Simulation summary

| compound | space group | case | functional | remark | WF [eV] |
|---|---|---|---|---|---|
| Rh4CoNi4 | I4/mmm | (110) surface, 10.8 Å film | DFT (r2SCAN) | doubtful | 4.9 |
| La2Y4Sn3O2 | I4/mmm | (101) surface, 4.6 Å film | MS1 | - | 2.6 |
| tetragonal Hg3SnS4 | I-42m, No. 121 | (100)-oriented surface, 9.0 Å film | DFT (PBEsol) | - | 4.3 |
| Ti2Rh | I4/mmm | (110) surface, 8.6 Å film | HISS | - | 4.4 |
| monoclinic In2Ag6Au3 | C2/m, No. 12 | (100)-oriented surface, 8.7 Å film | hybrid DFT (HSE06) | - | 4.2 |
| Nb2Se | C2/m | (100) surface, 20.8 Å film | DFT (r2SCAN) | - | 3.9 |
| RuCuAl2 | Fm-3m | (110) surface, 6.3 Å film | r2SCAN+SOC | - | 4.8 |
| BaInGe | P3m1 | (11-20) surface, 9.1 Å film | DFT (PBEsol) | - | 3.6 |
| CaNi2Cu4 | I4/mmm | (101) surface, 11.3 Å film | N12 | - | 4.2 |
| monoclinic MoTa2S5Se | Cm, No. 8 | isolated sheet, 1 layer | MS1 | doubtful | 5.9 |
| tetragonal AuIr2Si2 | I4/mmm, No. 139 | (101)-oriented surface, 10.4 Å film | HISS+SOC | - | 4.7 |
| tetragonal AuMoV2 | P4/nmm, No. 129 | (001)-oriented surface, 12.3 Å film | BEEF-vdW | - | 5.0 |
| tetragonal iridium oxide | P4_2/mnm, No. 136 | (100)-oriented surface, 6.7 Å film | DFT (r2SCAN) | doubtful: the cells may differ in a second way, such as a distortion that only some of them made, so their differences needn't come from the stated change | 6.4 |
| TiMnRh2 | P4/mmm | (110) surface, 6.5 Å film | PBEsol+SOC | - | 4.6 |
| SnAg5Au6 | - | (010) surface slab, about 9 Å thick ({11-20} on the underlying hexagonal axes), with Pd for the outermost Ag | DFT (LDA) | - | 5.3 |
| rhombohedral Ir3Sc4 | R-3m, No. 166 | (0001)-oriented surface, 21.9 Å film | rev-vdW-DF2 | - | 3.0 |